DFT results

Calculations on C on O's site next to Sc on Hf's site in HfZrO4 (Pc) (polar orthorhombic phase, Hf and Zr in alternate (001) planes, charge 0, spin 1/2, on the O site with 2 Hf and 1 Zr at a mean 2.11 Å, about C1 symmetry, nucleus: Sc with 6 O at 2.03 to 2.28 Å and 1 C at 2.26 Å, part of the defect, 2.26 Å from the atom with the most spin) with PBEsol on HSE06 geometries (remark: transition-metal guests' couplings missed their lab check; this charge is never the stable one) yield an isotropic ⁴⁵Sc hyperfine coupling a of -7.59 MHz and an axial ⁴⁵Sc hyperfine coupling b (A∥ = a + 2b) of 2.65 MHz. With rev-vdW-DF2, we obtain for the band of the Si-O stretch of OH bonded to Si (2 modes per cell) at the reacting site after the step O-MoCl4* + H2O → O-MoCl3(OH)* + HCl (earlier: MoCl5 binds at O-H and loses Cl as HCl) on α-cristobalite SiO2(101) with 4.9 single silanols per nm² (1.6 nm² cell) (remark: such values missed their lab check in r2SCAN+rVV10; the product may have lower forms) a harmonic wavenumber (intensity-weighted mean) of 887 cm-1. Calculations on a defect pair of a Li interstitial defect and Ag replacing Zn in wurtzite ZnO (P63mc) (charge +1, Cs symmetry, local vibrational mode: the 2nd highest of 5) with RPBE at r2SCAN's lattice (remark: its lab check passed, but had no case like this; may lie within the host's longitudinal optical band) yield a harmonic wavenumber of 593 cm-1. Calculations on the reaction AlH3(N(CH3)3)* → AlH2(N(CH3)3)* + H* on Al-terminated γ-TiAl(110) precovered with 7.3 Br per nm² (in-plane cell area 1.37 nm²) with harmonic transition-state theory on r2SCAN+rVV10//rev-vdW-DF2 (remark: the same calculation in rev-vdW-DF2 missed its lab check on clean surfaces' barriers; the layer has a lower arrangement that the search missed; the surface itself rearranges; counts from the reactant's rearranged layer; the top may be too high, as its layer is in a higher form than the reactant's; may include a further rebuilding of the surface; any barrier to entering the layer is left out; the slab's lower magnetic state isn't used; may be too fast, as any rise to the separated fragments isn't counted) yield a log10 of the reaction probability per collision from the gas (300 °C, if the layer doesn't block it) of 0.0. Calculations on Ruddlesden-Popper Sr5Ti4O13 with 1 Al for Ti and 1 Nb for Ti in 2 formula units (lowest arrangement found, stress-free, space group C2) with r2SCAN+rVV10 (remark: not checked against measurements) yield a share of O in the valence band edge of 0.99 and a share of Ti in the conduction band edge of 0.95. Calculations on W replacing Al in AuAl2 (Fm-3m) with DFT (r2SCAN) (remark: not checked against measurements) yield a solution energy (against bulk W and bulk Al) of 3.30 eV. With rev-vdW-DF2, we obtain for AlClI3 on Al/Cu-terminated θ-CuAl2(101) (remark: some starts fell apart, so it may be short-lived) a shortest bond from adsorbate I to surface Al of 3.09 Å, a shortest bond from adsorbate I to surface Cu of 2.79 Å, a Al-Cl bond length within the adsorbate of 2.10 Å and a longest Al-I bond length within the adsorbate of 2.63 Å. Calculations on C on O's site next to Mg on Hf's site in monoclinic HfO2 (P21/c) (charge +1, spin 1/2, on the O site with 3 Hf at a mean 2.08 Å, about C1 symmetry, nucleus: Hf with 6 O at 2.03 to 2.23 Å and 1 C at 2.40 Å, 2.4 Å from the atom with the most spin) with r2SCAN on HSE06 geometries yield a net spin on the atom (in its Voronoi cell) of 0.044 electrons.